| crystal | space group | theory | ΔHf [eV per atom] |
|---|---|---|---|
| luzonite-type InGa3P4 | - | SG4 | -0.30 |
| AlYSn2 | I4/mmm | DFT-HSE06 | -0.41 |